First-principles data

When [Zn(C₆H₅N₃)₂(H₂O)₄]²⁺ dissolved in water (octahedral, singlet, ligand bound by 2 ring N, protonated at ring N ×2; ligand, in any protonation state: benzotriazole) is calculated with ωB97M-V/SMD//B3LYP-D4 with no outer waters, the IAO-derived charge on the zinc atom is 1.55 e, the mean intrinsic atomic orbital charge per benzotriazole ligand is 0.10 e, the mean q_IAO per H₂O ligand is 0.06 e and the q_IAO(most positive H) is 0.433 e.
We ran ωB97M-V/SMD//B3LYP-D4 with no outer waters on [Zn(C₃H₄N₂)₃(H₂O)₃]²⁺ dissolved in water (octahedral, singlet, ligand bound by 3 ring N, protonated at ring N ×3; ligand, in any protonation state: imidazole) and found that its IAO-derived charge on the zinc atom is 1.54 e, its mean intrinsic atomic orbital charge per imidazole ligand is 0.10 e, its mean q_IAO per H₂O ligand is 0.06 e and its q_IAO(most positive H) is 0.425 e.